First-principles data

With HSE06-D3(BJ)//r2SCAN+rVV10, we obtain for the reaction Hf(CO)2* + 4 F* → Hf vacancy + HfF4(CO)2(g) at a top Hf atom (originally bonded to 5 F and 1 O) on amorphous HfO₂ (6.7 F nm⁻²) (1.19 nm² supercell) (remark: not checked against measurements; a state may be metastable; one patch of a glass that a learned potential made; the surface is metastable, as it has a lower form) an E_des of the etch product of 3.66 eV.